Computed values

Crystal & Space group & System & Functional & Remark & Result & experiment \\
\hline
Al$_{2}$InPAs$_{2}$ & P3m1, No. 156 & - & GGA-PBEsol & - & ΔH$_{f}$ -0.36 eV atom⁻¹ & - \\
MgZnO$_{2}$ (magnesium zinc oxide) & P3m1, No. 156 & +1.5% biaxial strain in the (0001) plane, other dimensions held & HSE06@PBE & - & calculated E$_{g}$ 3.50 eV & Mg0.5Zn0.5O (alloy): band gap = 4.5 eV (film, metastable solid solution) \\
AgPt intermetallic & P$\bar{3}$m1, No. 164 & on the lattice of AgAl & DFT-LDA & doubtful & mean carrier speed at the Fermi energy 3.760 10⁵ m/s & - \\
ZrWC$_{2}$ (zirconium tungsten carbide) & P$\bar{6}$m2, No. 187 & - & PET-OMat-S (machine-learned potential) & - & c$_{44}$ 114.1 GPa; Voigt-Reuss-Hill Poisson ratio ν$_{VRH}$ 0.282; longitudinal sound velocity v$_{l}$ (polycrystalline) 6.444 km s⁻¹; aggregate shear-wave velocity V$_{S}$ 3.551 km s⁻¹; Θ$_{D}$ (elastic) 522.2 K & - \\